First-principles data

Calculations on Sc5As3 (Pnma) with r2SCAN+rVV10 yield a net moment of 0.00 μB/atom.
With r2SCAN+rVV10, we obtain for ordered Mg₀.₅Zn₀.₅Se (P4̄m2, tetragonal) an energy of formation of -1.12 eV/atom.